Computed values

With r2SCAN+U, we obtain for Mg2TiO3 [P-3m1] a heat of formation of -2.85 eV per atom.